Simulation summary

rhombohedral MgAl2Se4 in No. 166, two-dimensional crystal, 2 layers by HSE06+D3 → calculated band-gap energy 2.2 eV
Pb7S2Se2Te3 in P-1, (110) surface, 8.5 Å film by HSE06 → calculated band-gap energy 1.4 eV
cubic NbW in No. 227, (111) surface, 7.4 Å film by HISS → calculated band-gap energy 0.0 eV
monoclinic CaH2PbO2Br2 in No. 8, (010) surface, 7.8 Å film by r2SCAN+rVV10 → calculated band-gap energy 3.9 eV
monoclinic TeSePtS6 in No. 8 by HSE06+D3 → calculated band-gap energy 1.2 eV
InAuZrTe3 in P21/m, (010) surface, 4.1 Å film by HISS → calculated band-gap energy 1.9 eV
AgAt in F-43m, (110) surface, 7.0 Å film by HSE06 → calculated band-gap energy 2.3 eV
monoclinic ordered Cs0.5K0.5ZnSb0.75P0.25 in No. 8 by AM05 → calculated band-gap energy 0.2 eV